DFT results

r²SCAN run on HfSi5N8 (I-4), neutral vacant Si site (Va(Si)) (site 2 of 2), 28-site supercell (remark: doubtful: the cell, or its vacuum, may be too small for this result) finished: average outward movement of the atoms coordinating the defect site = 0.597 Å, largest host-atom relaxation distance = 1.061 Å
GGA-PBEsol run on GeSi2 (I-4m2), neutral vacant Si site (Va(Si)) (next to 4 Ge), 30-site supercell finished: average outward movement of the atoms coordinating the defect site = -0.349 Å, largest host-atom relaxation distance = 0.382 Å